DFT results

Compound & Case & Functional & Remark & Result \\
\hline
bare Cu(110) surface & surface Cu atom (bonded to 7 Cu, and to Si of the adsorbate; 0.1 Å above the adsorbate-free surface's top heavy atom; one of 2 alike) beside the adsorbed product of the step SiMe3(NMe2) → SiMe3* + NMe2*, coverage 0.93 per nm² & r2SCAN ΔSCF on r2SCAN+rVV10 geometries & its lab check passed, but had no case like this; the product may have lower forms & Cu 2p3/2 core-level binding energy (CLBE, Fermi-level reference, aligned to one measured peak) 932.60 eV; Cu 2p3/2 binding energy shift relative to the substrate peak -0.20 eV; Cu 2p3/2 initial-state shift vs. the substrate line -0.38 eV; core-hole screening contribution to the Cu 2p3/2 BE shift relative to the substrate signal 0.18 eV \\
bare Cu2O(111) & surface Cu atom (bonded to 2 O, and to Cl of the adsorbate; level with the adsorbate-free surface's top heavy atom) beside reacted Si2Cl6 (split into Cl4Si2 (on Cu and O) and 2 × Cl (on Cu)), coverage 0.81 per nm² & r2SCAN ΔSCF on r2SCAN+rVV10 geometries & its lab check passed, but had no case like this; another termination may be more stable; the surface is metastable, as it has a lower form; its calibration, in a metal, may not carry over; other products may be lower; less sure, as electrons probably drifted into a level that the hole pulls down; less sure for a transition metal in a compound & Cu 2p3/2 core ionization energy (relative to the vacuum level of the surface with no adsorbate, calibrated using one experimental peak) 937.09 eV \\